Computed values

Ta2Si (ditantalum silicide) (space group P-3m1, No. 164), biaxial ε∥ = -3%, (10-10) plane by HISS (remark: without LO-TO splitting) -> highest zone-center phonon frequency 464 cm-1
GaAl3Sb3As (space group Pmm2, No. 25), biaxial ε∥ = +1.5%, (100) plane by DFT-r2SCAN (remark: without LO-TO splitting) -> highest zone-center phonon frequency 339 cm-1